compound; system; theory; remark; photon energy at which the O K-edge absorption cross section first reaches 0.25 Mb [eV]; center of gravity of the O K-edge absorption from 528 to 548 eV [eV]; position of the 1st of 2 absorption peaks at the O K edge [eV]; energy of the 2nd of 2 maxima in the oxygen K-edge X-ray absorption spectrum [eV]
amorphous InGaZnO4; "O atom (neighbours Ga at 1.87 Å (which has 4 O), Zn at 1.93 Å (4 O), In at 2.08 Å (5 O); 2.76 Å from the defect) at an O vacancy (charge +2; the missing O was bonded to 2 In and 1 Zn; nearest metals Zn at 2.0 Å, In at 2.1 Å, In at 2.3 Å, Zn at 2.7 Å and Zn at 3.1 Å), 1 eV broadening, energy scale calibrated to ZnO's measured peak"; r2SCAN with half a core hole; "such values missed their lab check; a learned potential made the glass"; 531.93; 538.74; 536.9; 545.4